Calculated properties

Calculations on monoclinic europium niobium vanadium oxide Eu2NbVO6 in P2_1/c with hybrid DFT (HSE06) yield a max. abs. magnetic moment per Eu atom (within atomic spheres) of 6.66 Bohr magnetons and a max. abs. magnetic moment per V atom (within atomic spheres) of 1.62 Bohr magnetons.
Calculations on HoAl3 in Pm-3m with DFT (r2SCAN) yield an interband contribution to ε2 at 3 eV of 21 and an interband contribution to ε2 at 5 eV of 8.3.
Calculations on monoclinic CeRb3P2S8 in P2_1 with r²SCAN+rVV10 yield an occupation n_4p per Rb atom of 6.0, a VBM-referenced center of mass of the occupied Rb 4p partial DOS of -11.21 eV, an occupation n_5d per Ce atom of 1.7, an occupation n_4f per Ce atom of 1.2, a VBM-referenced center of mass of the occupied Ce 4f partial DOS of -0.23 eV and an occupation n_3p per P atom of 2.8.
Calculations on trigonal Pd2CuAl3 intermetallic in P-3m1 with DFT (r2SCAN) yield a R(450 nm) of 46 %, a R(550 nm) of 45 %, a R(633 nm) of 43 % and a R(650 nm) of 46 %.